Computed values

At the BLYP level, monoclinic ordered Zn₀.₆₂₅Cd₀.₃₇₅S₀.₂₅Se₀.₅Te₀.₂₅ (space group Cm) (remark: doubtful: it includes the strain energy of another functional's geometry) shows a mixing energy relative to Cd₄SSe₂Te and Zn₄SSe₂Te in the Amm2 structure of 17.97 meV/atom.